First-principles data

compound  space group  case  method  remark  result
silicon (Si)  -  C_{Si}–Cl_{i}, charge -1, Cs but nearly C3v symmetry, atom: the defect's Cl, with 1 Si and 1 C as neighbours  r²SCAN  -  on-site force constant along the stiffest axis (all other atoms fixed) 24.7 eV/Å²; intermediate principal value of the onsite force-constant tensor Φii (all other atoms clamped) 1.09 eV/Å²; on-site force constant along the softest direction (all other atoms fixed) 1.06 eV/Å²
alpha-quartz silica  P3221  C_{Si}–Mg_{Si}, charge -1, C1 symmetry, atom: the defect's C, with 3 O as neighbours  r²SCAN  -  on-site force constant along the stiffest axis (all other atoms fixed) 92.3 eV/Å²; intermediate principal value of the onsite force-constant tensor Φii (all other atoms clamped) 58.5 eV/Å²; on-site force constant along the softest direction (all other atoms fixed) 21.9 eV/Å²
monoclinic HfO2  P21/c  C on O's site next to interstitial Cu, charge 0, at a 4-fold site of O, C1 symmetry, atom: the defect's C, with 1 Cu, 4 Hf and 4 O as neighbours  r²SCAN  -  on-site force constant along the stiffest axis (all other atoms fixed) 26.6 eV/Å²; intermediate principal value of the onsite force-constant tensor Φii (all other atoms clamped) 19.1 eV/Å²; on-site force constant along the softest direction (all other atoms fixed) 12.0 eV/Å²
4H-SiC  P63mc  Cl on C's site next to interstitial H, 4H polytype, charge +2, Cs symmetry, atom: the defect's H, with 1 Si as neighbours  r²SCAN  the structure may be metastable in r2SCAN  on-site force constant along the stiffest axis (all other atoms fixed) 19.4 eV/Å²; intermediate principal value of the onsite force-constant tensor Φii (all other atoms clamped) 6.98 eV/Å²; on-site force constant along the softest direction (all other atoms fixed) 5.87 eV/Å²; harmonic zero-point energy difference (H minus D) 88 meV